Simulation summary

tetragonal Sc-Hf-Ag compound Sc2Hf2Ag (space group No. 139) was studied in r2SCAN, where its interband imaginary permittivity ε″ at 0.5 eV equals 74, its interband imaginary permittivity ε″ at 0.75 eV equals 56, its interband imaginary permittivity ε″ at 1 eV equals 36, its interband imaginary permittivity ε″ at 1.25 eV equals 30, its interband imaginary permittivity ε″ at 1.5 eV equals 25 and its interband imaginary permittivity ε″ at 2 eV equals 15. orthorhombic BaB5O7F3 (space group No. 36) was studied in r2SCAN, where its number of electrons in occupied 2p states per F atom equals 5.6 and its centre of gravity of the occupied F 2p states with respect to the top of the valence band equals -3.26 eV. Within r2SCAN, tetragonal Co-Ni-Zn compound CoNi4Zn5 (space group No. 123) is found to have a width of the hyperbolic region of 0.00 eV and a mean ε2 over 800–2500 nm (interband only, no Drude term) of 33. monoclinic Mn3O4F2 (space group No. 8) was studied in HSE06, where its theoretical VBM–CBM gap equals 2.2 eV. trigonal Er2GeI2 (space group No. 164) was studied in r2SCAN+rVV10, where its centre of gravity of the occupied I 5p states with respect to the top of the valence band equals -3.58 eV. rhombohedral Ac2AgUS6 (actinium silver uranium sulfide) (space group No. 146) was studied in r2SCAN+rVV10, where its conduction-band effective mass parallel to the ab plane equals 2.7 m_0. tetragonal Sr2ZnO2IBr (space group No. 107) was studied in r2SCAN+rVV10, where its minimum zinc–oxygen bond distance d_min equals 2.05 Å, its minimum strontium–oxygen bond distance d_min equals 2.59 Å, its minimum zinc–bromine bond distance d_min equals 2.88 Å and its minimum zinc–iodine bond distance d_min equals 3.33 Å. monoclinic V2O5 (vanadium oxide) (space group No. 14) was studied in r2SCAN, where its r²SCAN bandgap excluding SOC equals 2.45 eV. When V2O5 (Pmmn) is measured, the band gap is 2.3 eV. monoclinic C12H14Cl4CuF2N2 (space group No. 14) was studied in r2SCAN+rVV10, where its average volume per atom equals 11 Å³ per atom. Within r2SCAN, monoclinic Ca2Mg3H10 (calcium magnesium hydride) (space group No. 12) is found to have a minimum magnesium–hydrogen bond distance d_min of 1.83 Å and a minimum calcium–hydrogen bond distance d_min of 2.31 Å. monoclinic Cs2PbSn2Se4 (cesium lead tin selenide) (space group No. 12) was studied in r2SCAN+rVV10, where its heat of formation equals -0.9 eV atom⁻¹. Within r2SCAN+rVV10, InAl3Sb4 (space group P-43m) is found to have a Bader volume averaged over In sites of 26.4 Å3, a Bader volume averaged over Al sites of 10.4 Å3 and a Bader volume averaged over Sb sites of 46.5 Å3. hexagonal Ca2NiCuAs2 (calcium nickel copper arsenide) (space group No. 187) was studied in r2SCAN, where its interband imaginary permittivity ε″ at 0.5 eV equals 12, its interband imaginary permittivity ε″ at 0.75 eV equals 24, its interband imaginary permittivity ε″ at 1 eV equals 3.6, its interband imaginary permittivity ε″ at 1.25 eV equals 8.6, its interband imaginary permittivity ε″ at 1.5 eV equals 7.5 and its interband imaginary permittivity ε″ at 2 eV equals 7.7. monoclinic Y6PdAs2Se3 (space group No. 12) was studied in r2SCAN, where its occupied As 4p band center relative to the Fermi level equals -3.16 eV, its number of electrons in occupied 4p states per Se atom equals 4.7 and its occupied Se 4p band center relative to the Fermi level equals -4.72 eV. monoclinic Ba-Ag-Al compound BaAg2Al3 (space group No. 12) was studied in r2SCAN, where its ρλ along the worst axis equals 53.0 ×10⁻¹⁶ Ω m². tetragonal YCu2ScO2Se2 (space group No. 99) was studied in r2SCAN, where its theoretical VBM–CBM gap equals 1.4 eV. Within r2SCAN, tetragonal ZrTi2AuC (zirconium titanium gold carbide) (space group No. 123) is found to have a number of electrons in occupied 2p states per C atom of 3.4 and an occupied C 2p band center relative to the Fermi level of -3.54 eV. Within r2SCAN+rVV10, monoclinic KCrP2SeS6 (space group No. 5) is found to have a centre of gravity of the occupied Se 4p states with respect to the top of the valence band of -2.65 eV, a number of electrons in occupied 3p states per S atom of 4.6 and a centre of gravity of the occupied S 3p states with respect to the top of the valence band of -2.46 eV. Within r2SCAN+rVV10, tetragonal FrPb2Cl5 (francium lead chloride) (space group No. 140) is found to have a mh* (ab plane) of 2.3 m_0 and a hole effective mass along c of 12 m_0. tetragonal Mg-W-Rh compound MgWRh2 (space group No. 123) was studied in r2SCAN (remark: metallic, and in good metals electrons carry most of the heat), where its bulk/shear modulus ratio equals 1.79, its longitudinal sound velocity vL equals 5.19 km/s, its transverse sound velocity equals 2.94 km/s, its average speed of sound equals 3.27 km/s, its T_Debye equals 397 K and its minimum lattice thermal conductivity κ_min equals 1.0 W/m-K. Within r2SCAN, monoclinic Ti-Pt-Zn compound TiPt2Zn2 (space group No. 12) is found to have a spectral reflectance R(λ) at 450 nm of 53 %, a spectral reflectance R(λ) at 550 nm of 55 %, a spectral reflectance R(λ) at 633 nm of 55 % and a spectral reflectance R(λ) at 650 nm of 56 %. Within r2SCAN+U, rhombohedral Tl2NiRh3F12 (thallium nickel rhodium fluoride) (space group No. 166) is found to have an average volume per atom of 16 Å³ per atom. Within r2SCAN, hexagonal La-Sc-Sn compound La3Sc2Sn3 (space group No. 193) is found to have a Bader volume averaged over La sites of 28.1 Å3, a Bader volume averaged over Sc sites of 15.2 Å3 and a Bader volume averaged over Sn sites of 40.9 Å3. Within r2SCAN, the 193Ir Mössbauer spectrum of tetragonal Li-Rh-Ir-Ga compound Li4RhIrGa2 (space group No. 115) is found to have an Ir isomer shift relative to Ir metal of 0.74 mm/s.